crystal  space group  system  observed  method  remark  result
BiSbO2Se  Cmmm  -  -  MACE-MPA-0 (machine-learned potential)  -  volume 18.2 Å³/atom
HfCuF6  P-3  -  -  PBEsol  -  largest spin moment on one atom 0.881 μB; energy relative to the R-3 order 124.9 meV/atom
PbTi3O7  P21/m  -  -  GFN1-xTB (tight binding)  -  volume 10.7 Å³/atom
Sn5S3Se6Te  P3m1  on the lattice of Pt5S3Se6Te  -  N12  -  density of states within about 0.4 eV of the Fermi level 0.309 states/eV per atom
Sc3GaN4  P-6m2  -  -  MACE-MPA-0 (machine-learned potential)  -  formation energy -1.44 eV/atom
Sc6SeTe8  P3m1  -  -  r²SCAN+rVV10  -  volume 29.5 Å³/atom
Pd2PtCd2O8  C2/m  -  -  PBEsol  -  hole mass (harmonic mean over directions) 3.602 m_e
WMn2AlB4  Pmmm  -  -  BLYP  -  density of states within about 0.2 eV of the Fermi level 0.412 states/eV per atom; spin polarisation near the Fermi level 12.03 %; largest spin moment on one atom 1.199 μB
NbCo  Pnma  -  -  MACE-MPA-0 (machine-learned potential)  -  formation energy -0.07 eV/atom
WPt2Al4  R-3m  -  -  r²SCAN  -  volume 15.6 Å³/atom
NbCo2Pb  Fm-3m  -  -  r²SCAN  -  volume 15.3 Å³/atom
In5AlN4As2  P3m1  -  -  r²SCAN  -  density 6.094 g/cm³; mean distance to the nearest neighbour 2.186 Å; lattice constant a 3.681 Å; lattice constant c 18.73 Å; mean distance from the As site to its 4 nearest neighbours 2.557 Å
TiMoNiAl5  P2  -  -  r²SCAN  -  volume 14.5 Å³/atom
Hf6Al2O  P-3m1  on the lattice of Ti6Al2O  -  LAK  -  theoretical band gap 0.00 eV
CuSO4  C2/c  -  CuSO4 (chalcocyanite, Pnma): formation enthalpy = -184.36 kcal/mol  vdW-DF-cx  doubtful: it includes the strain energy of another functional's geometry  formation energy -1.10 eV/atom
VFeCoRh  Pmmm  -  -  LDA  -  density of states within about 0.2 eV of the Fermi level 0.927 states/eV per atom; mean Fermi velocity 3.247 10⁵ m/s; spin polarisation near the Fermi level -21.76 %; largest spin moment on one atom 1.118 μB
HfZrSn2As2  Pmma  -  -  SevenNet-l3i5 (machine-learned potential)  -  volume 21.0 Å³/atom
Pd6AuAl2  Fmmm  -  -  r²SCAN+rVV10  -  density of states within about 0.2 eV of the Fermi level 0.361 states/eV per atom
LiS  P63/mmc  +3% biaxial strain in the (0001) plane  -  r²SCAN  -  mean electron effective mass 0.63 m_e
triclinic tetrathiafulvalene (C6H4S4)  -  at 1.5 GPa  -  HSE06+D3(BJ)  -  theoretical band gap 2.43 eV
Hf2Ti2IrCu  P4/mmm  -  -  PBEsol  -  density of states within about 0.2 eV of the Fermi level 0.474 states/eV per atom; shear modulus (Hill average) 72.54 GPa; Young's modulus (Hill average) 188.7 GPa; elastic constant C11 251.6 GPa; elastic constant C12 106.9 GPa; elastic constant C13 123.3 GPa
Ca2Pt6Si  C2/m  -  -  PBEsol  -  lowest optical phonon at the zone centre (negative if imaginary) 66.51 cm⁻¹
Li2MgSnSe4  I-4  -  -  MACE-MPA-0 (machine-learned potential)  -  formation energy -0.95 eV/atom
MgB2GeN4  I-42m  -  -  SG4  -  static dielectric constant 11.2